HSE06 gives the P_{S} defect in tetragonal NpOS (P4/nmm, no. 129) (1 in every 8 substituted) (remark: doubtful: it includes the strain energy of another functional's geometry) a substitution energy of -1.11 eV.